compound, symmetry, method, result
Mg2CdIO6, R3, hybrid DFT (HSE06), calculated least direct gap 1.50 eV; calculated band gap with spin-orbit coupling 1.16 eV
Mg2ZnMoO6, R3, hybrid DFT (HSE06), calculated band gap 3.75 eV
Sr2HfS4, Pbam, r2SCAN+rVV10, shear modulus 33.0 GPa; Young's modulus 83.7 GPa; Poisson ratio 0.27; density 4.64 g/cm³; hydrostatic bulk modulus 59.9 GPa; universal anisotropy index 0.32
AuZnAl, F-43m, DFT (r2SCAN), states at Fermi level with spin-orbit coupling 0.33 per eV per atom
Sr2ScInSe5, Cmc2_1, r2SCAN+rVV10, mean Bader charge (Sr) 1.53 e; mean Bader charge (Sc) 1.81 e; mean Bader charge (In) 1.11 e; mean Bader charge (Se) -1.20 e
monoclinic Cr3Se4, -, DFT (r2SCAN), net moment 1.43 μB/atom
C10H12BrNO3S, P2_1, r2SCAN+rVV10, "electrons per atom (filled shells, C 2p) 2.9; band centre from the valence band top (filled shells, C 2p) -4.96 eV; electrons per atom (filled shells, H 1s) 0.7; band centre from the valence band top (filled shells, H 1s) -5.40 eV; electrons per atom (filled shells, O 2p) 4.7; band centre from the valence band top (filled shells, O 2p) -3.48 eV"
Sc2Bi, I4/mmm, DFT (r2SCAN), unscreened plasma energy of free electrons 2.60 eV; least unscreened plasma energy over polarisations 2.30 eV; lowest plasmon 14.09 eV; sunlight absorbed by an opaque piece 58 %; daylight through a 10 nm film 39 %; width of hyperbolic range 0.00 eV